DFT results

We ran hybrid DFT (HSE06) on a Fe–Mg defect pair (Fe(Ga)–Mg(Ga)) in β-Ga2O3 (space group C2/m) (charge 0, spin 2, on the Ga site with 6 O at a mean 2.00 Å and the Ga site with 6 O at a mean 2.00 Å, about C1 symmetry, nucleus: Ga with 4 O at 1.82 to 1.88 Å, 3.33 Å from the atom with the most spin) (remark: the isotropic part lacks core polarization) and found that its ⁶⁹Ga isotropic hyperfine coupling is 10.2 MHz and its dipolar hyperfine coupling T(⁶⁹Ga) (A∥ = A_iso + 2T) is 1.00 MHz.
When a substitutional W impurity at the Ga site (W(Ga)) in wurtzite GaN (charge +2, spin 1/2, about Cs symmetry, nucleus: Ga with 4 N at 1.92 to 2.03 Å, 3.27 Å from the atom with the most spin, mean of 2 alike) is calculated with r2SCAN on HSE06 geometries (remark: the isotropic part lacks core polarization; in a test radical the isotropic part was over 25% off the all-electron value), the ⁶⁹Ga isotropic hyperfine coupling is 49.3 MHz and the dipolar hyperfine coupling T(⁶⁹Ga) (A∥ = A_iso + 2T) is 2.36 MHz.
When a Ga–vacancy defect pair (Ga(Si)–V(C)) in 4H-SiC (4H polytype, charge 0, spin 1/2, on the hexagonal site of Si and the quasi-cubic site of C, about Cs symmetry, nucleus: Ga with 3 C at 1.98 to 2.00 Å, part of the defect, 3.11 Å from the atom with the most spin) is calculated with DD-PBE0 on HSE06 geometries (remark: rough, as it's sensitive to the k-mesh; the isotropic part lacks core polarization), the ⁶⁹Ga isotropic hyperfine coupling is -48.2 MHz and the dipolar hyperfine coupling T(⁶⁹Ga) (A∥ = A_iso + 2T) is -2.94 MHz.
When a vacancy–H defect pair (V(Ga)–H(i)) in 3C-GaP (charge -1, spin 1/2, about Cs symmetry, nucleus: Ga with 4 P at 2.35 to 2.38 Å, 2.35 Å from the atom with the most spin) is calculated with r2SCAN on HSE06 geometries (remark: the isotropic part lacks core polarization; in a test radical the isotropic part was over 25% off the all-electron value), the ⁶⁹Ga isotropic hyperfine coupling is -46.0 MHz and the dipolar hyperfine coupling T(⁶⁹Ga) (A∥ = A_iso + 2T) is -1.49 MHz.
When a substitutional Re impurity at the Ga site (Re(Ga)) in ZnGaInO4 (space group P2/m) (Ga and Zn ordered in rows, charge +1, spin 3/2, about C1 symmetry, nucleus: Ga with 5 O at 1.85 to 2.21 Å, 3.5 Å from the atom with the most spin) is calculated with r2SCAN on HSE06 geometries (remark: the isotropic part lacks core polarization; in a test radical the isotropic part was over 25% off the all-electron value), the ⁶⁹Ga isotropic hyperfine coupling is 97.3 MHz and the dipolar hyperfine coupling T(⁶⁹Ga) (A∥ = A_iso + 2T) is 2.62 MHz.
We ran hybrid DFT (HSE06) on an As–Te defect pair (As(Ga)–Te(As)) in zincblende GaAs (space group F-43m) (charge 0, spin 1/2, about C3v symmetry, nucleus: Ga with 4 As at 2.45 to 2.46 Å, 3.18 Å from the atom with the most spin, mean of 3 alike) (remark: rough, as it's sensitive to the k-mesh; the isotropic part lacks core polarization) and found that its ⁶⁹Ga isotropic hyperfine coupling is -13.6 MHz and its dipolar hyperfine coupling T(⁶⁹Ga) (A∥ = A_iso + 2T) is -1.48 MHz.